Calculated properties

| Compound | Case | Theory | Remark | Reaction energy from the separated reactants to the adsorbed products [eV] |
|---|---|---|---|---|
| clean Ru(0001) surface | reaction [C2H5O]* + Ru(dmbd)(CO)3 → [C2H5O]Ru(dmbd)(CO)2* + CO (Ru(dmbd)(CO)3 = tricarbonyl(2,3-dimethylbutadiene)ruthenium) at a full inhibitor layer of ethanol (bound by EtOH → C2H5O* + ½ H2; 5.7 per nm²), in-plane cell area 1.57 nm² | optB88-vdW//r2SCAN+rVV10 | not checked against measurements; other bonds change too | 1.16 |